α-quartz silica (No. 154), Zn substitutional on Si by DD-RSH-CAM => emission width at 300 K (electron capture at charge -1) 0.95 eV
YAl3N4 (Cm), Fe on Y's site, an ordered alloy by DD-RSH-CAM (remark: this method missed its lab check on levels) => emission width at 300 K (electron capture at charge +1) 0.56 eV